crystal  symmetry  theory  maximum ρλ over the transport axes [×10⁻¹⁶ Ω m²]
Ni$_2$PtTe$_6$  C2/m, monoclinic  r2SCAN+rVV10  20.1
Ca$_2$NiCu$_3$Ga$_4$  P$\bar{4}$m2, tetragonal  r2SCAN  21.9